Computed values

formula  space group  case  functional  remark  result
HfO2  Pca21  Al on Hf's site next to Ta on Hf's site, in its lowest form at each charge  HSE06  not checked against measurements  formation energy change ΔE_form of the defect in charge state 0 for a -1.5% hydrostatic change in cell volume -140 meV; formation energy change ΔE_form of the defect in charge state 0 for a +1.5% hydrostatic change in cell volume 113 meV; change in defect formation energy at -2% biaxial strain in the (001) plane for charge state 0 -286 meV; change in defect formation energy at +2% biaxial strain in the (001) plane for charge state 0 52 meV; formation energy change ΔE_form of the defect in charge state 0 (uniaxial stress ∥ [100], -1% strain) 8 meV; formation energy change ΔE_form of the defect in charge state 0 (uniaxial stress ∥ [100], +1% strain) -31 meV
rutile GeO2  P42/mnm  Ga on Ge's site next to N on O's site, in its lowest form at each charge  HSE06  depends on the cell's size; not checked against measurements  formation enthalpy change ΔHf of the defect (q = +4, EF = E_VBM) at -1.5% hydrostatic volumetric strain 404 meV; formation enthalpy change ΔHf of the defect (q = +4, EF = E_VBM) at +1.5% hydrostatic volumetric strain -419 meV; change in defect formation energy at -2% biaxial strain in the (001) plane for charge state +4, with the Fermi level at the VBM 715 meV; change in defect formation energy at +2% biaxial strain in the (001) plane for charge state +4, with the Fermi level at the VBM -936 meV; formation enthalpy change of the defect in charge state +4 with uniaxial loading along [100] to -1% strain, preferred orientation, Fermi energy at the valence-band edge 10 meV; formation enthalpy change of the defect in charge state +4 with uniaxial loading along [100] to +1% strain, preferred orientation, Fermi energy at the valence-band edge -212 meV
bixbyite In2O3  Ia-3  Te on O's site, in its lowest form at each charge  HSE06  not checked against measurements  formation energy change ΔE_form of the defect in charge state 0 for a -1.5% hydrostatic change in cell volume 428 meV; formation energy change ΔE_form of the defect in charge state 0 for a +1.5% hydrostatic change in cell volume -422 meV; formation energy shift for q = 0 under -2% in-plane biaxial strain on (001), energetically preferred orientation 425 meV; formation energy shift for q = 0 under +2% in-plane biaxial strain on (001), energetically preferred orientation -673 meV; change in defect formation energy at -1% strain under uniaxial stress along [110] for charge state 0, most favorable orientation 39 meV; change in defect formation energy at +1% strain under uniaxial stress along [110] for charge state 0, most favorable orientation -175 meV
zinc-blende gallium phosphide  #216  Sn replacing P, in its lowest form at each charge  HSE06  not checked against measurements  formation energy change ΔE_form of the defect in charge state 0 for a -1.5% hydrostatic change in cell volume 131 meV; formation energy change ΔE_form of the defect in charge state 0 for a +1.5% hydrostatic change in cell volume -129 meV; formation energy shift for q = 0 under -2% in-plane biaxial strain on (001), energetically preferred orientation 135 meV; formation energy shift for q = 0 under +2% in-plane biaxial strain on (001), energetically preferred orientation -247 meV; change in defect formation energy at -1% strain under uniaxial stress along [110] for charge state 0, most favorable orientation 10 meV; change in defect formation energy at +1% strain under uniaxial stress along [110] for charge state 0, most favorable orientation -68 meV